Simulation summary

Within HSE, ZrSc2Ba3S7O2 (space group C2/m, monoclinic) (remark: doubtful: the cell and its end members may not have kept one structure) is found to have a mixing energy relative to Ba3Sc2ZrO9 and Ba3Sc2ZrS9 in the P-3m1 structure of -78.79 meV atom⁻¹.